[phonons alone in PBEsol, at 300 K] YZnGa (P63mc, no. 186): electron mean free path λ (300 K) = 25.1 nm
[r2SCAN meta-GGA] brucite-type Zn(OH)2: formation energy from the elements = -1.25 eV/atom; vs experiment: Zn(OH)2 (P212121): formation enthalpy -642 kJ/mol (298 K)